Calculated properties

Q: What does r2SCAN give for Sb2AsTe (space group C2/m) (+4.5% shear strain between [010] and [100])?
A: The mean distance to the closest neighbouring atom is 2.953 Å, the shortest As nearest-neighbour distance is 2.886 Å and the longest As–neighbour distance in the first coordination sphere is 3.074 Å.

Task: estimate the r2SCAN result for chalcopyrite InCuSe2 (space group I-42d) (+5.4% shear strain between [001] and [100]).
Answer: mean distance to the closest neighbouring atom 2.467 Å, shortest Cu nearest-neighbour distance 2.418 Å and longest Cu–neighbour distance in the first coordination sphere 2.433 Å

Task: estimate the r2SCAN result for InAlLa2O6 (space group R-3) (on the lattice of La2ScAlO6).
Answer: mean distance to the closest neighbouring atom 2.011 Å and average distance from the In site to its 6 nearest neighbors 2.120 Å

Q: What does r2SCAN give for Sn2AgPd2Au (space group P3m1) (on the lattice of AuPd2NiSn2)?
A: The mean distance to the closest neighbouring atom is 2.716 Å and the average distance from the Ag site to its 11 nearest neighbors is 2.882 Å.

Q: What does r2SCAN give for Hf4C2AsSe (space group P-6m2) (-2.25% biaxial strain in the (0001) plane, other dimensions held)?
A: The mean distance to the closest neighbouring atom is 2.384 Å, the shortest Se nearest-neighbour distance is 2.719 Å and the longest Se–neighbour distance in the first coordination sphere is 2.719 Å.

Task: estimate the r2SCAN result for VAuF6 (space group R-3) (on the lattice of AgVF6).
Answer: mean distance to the closest neighbouring atom 1.877 Å and average distance from the Au site to its 6 nearest neighbors 2.375 Å

Task: estimate the r2SCAN result for Ga4In2PSb5 (space group Cm) (on the lattice of In2Al4PSb5).
Answer: mean distance to the closest neighbouring atom 2.601 Å and average distance from the Ga site to its 4 nearest neighbors 2.658 Å

Q: What does PBEsol give for Fe2NiPtGe8 (space group Immm) (on the lattice of Fe2CoNiGe8)?
A: The mean distance to the closest neighbouring atom is 2.258 Å and the average distance from the Pt site to its 6 nearest neighbors is 2.408 Å.

Task: estimate the r2SCAN result for PdIr2Si2 (space group P4/mbm) (on the lattice of Co2PdSi2).
Answer: mean distance to the closest neighbouring atom 2.352 Å and average distance from the Ir site to its 13 nearest neighbors 2.578 Å

Task: estimate the r2SCAN result for Hg2PoTe (space group P4/mmm) (+3% uniaxial strain along [110], other dimensions held).
Answer: mean distance to the closest neighbouring atom 3.076 Å, shortest Po nearest-neighbour distance 3.076 Å and longest Po–neighbour distance in the first coordination sphere 3.184 Å

Task: estimate the r2SCAN result for Sn4S2SeTe (space group R3m) (on the lattice of Pb4S2SeTe).
Answer: mean distance to the closest neighbouring atom 2.899 Å and average distance from the Sn site to its 6 nearest neighbors 3.096 Å

Q: What does r2SCAN give for SnGaNb6 (space group Pm-3) (on the lattice of Nb6GaGe)?
A: The mean distance to the closest neighbouring atom is 2.593 Å and the average distance from the Sn site to its 12 nearest neighbors is 2.898 Å.

Task: estimate the PBEsol result for BaBiO3 (space group Pm-3m) (at 1.5 GPa) (remark: doubtful: the cells may differ in a second way, such as a distortion that only some of them made, so their differences needn't come from the stated change).
Answer: mean distance to the closest neighbouring atom 2.346 Å, shortest Bi nearest-neighbour distance 2.162 Å and longest Bi–neighbour distance in the first coordination sphere 2.183 Å

Q: What does r2SCAN give for HfZr3Pb2As2 (space group P3m1) (on the lattice of HfZr3Sb2As2)?
A: The mean distance to the closest neighbouring atom is 2.743 Å and the average distance from the Pb site to its 6 nearest neighbors is 2.966 Å.

Task: estimate the rev-vdW-DF2 result for VOBr3 (space group Aem2).
Answer: mean distance to the closest neighbouring atom 2.011 Å, unit-cell edge length a 8.294 Å, lattice constant b 11.34 Å, c lattice constant 6.581 Å and avg. 1NN shell distance (Br site) 2.294 Å

Task: estimate the PBEsol result for Ba2PbTiO6 (space group Fm-3m) (+3% biaxial strain in the (001) plane, other dimensions held).
Answer: mean distance to the closest neighbouring atom 2.200 Å, shortest O nearest-neighbour distance 1.956 Å and longest O–neighbour distance in the first coordination sphere 2.229 Å